| Formula | Space group | Theory | E$_{f}$ [eV per atom] |
|---|---|---|---|
| Lu$_{6}$Al$_{2}$N | Fm$\bar{3}$m, No. 225 | HSE06 | -0.59 |
| AuSn$_{4}$Sb$_{2}$ | C2/m, No. 12 | r²SCAN | 0.05 |